First-principles data

Crystal  Symmetry  System  Theory  Remark  Result
W₃TaSe₈  P6̄m2  Sb_W (site 2 of 2), site fraction 1/9  r2SCAN+rVV10  -  electronic density of states near the Fermi level (within about 0.4 eV) 0.288 states/eV per atom
Hf2ZrN2  R3m  (11-20) surface, 9.6 Å film  HSE12s  -  electronic density of states near the Fermi level (within about 0.2 eV) 0.443 states/eV per atom
AlGaIn₄N₆  R3  O_N (next to 4 In), site fraction 1/12  MACE-MPA-0 (machine-learned potential)  -  substitution energy E_sub -2.9 eV
delafossite LaCuO2  R-3m  As substituting for Cu, 1 in 8  PBEsol+U  -  calculated maximum gap around the Fermi energy 1.221 eV; calculated occupied-unoccupied gap 0.398 eV
Cu₉Ag (101)  P4/mmm  10.2 Å thick layer  HSE  -  electron work function 4.3 eV
InAl5P4Sb2  P3m1  -  HSE  doubtful: the average over energy may be far from the value at the Fermi level itself, and can even change the other way  electronic density of states near the Fermi level (within about 0.4 eV) 0.054 states/eV per atom
GaAg₂GeTe₄  I4̄  Al_Ga, site fraction 1/4  GGA-PBEsol  -  substitution energy E_sub -0.3 eV
NbGe (001)  P2₁3  10.2 Å thick layer  HSE  -  calculated bandgap 0.0 eV